Calculations on AlCdCuHgSe4 [I-4] with DFT-PBEsol yield a volume of 24.6 Å^3/atom. Calculations on Ir5Nb2V [Amm2] with DFT-PBEsol yield a volume of 14.6 Å^3/atom.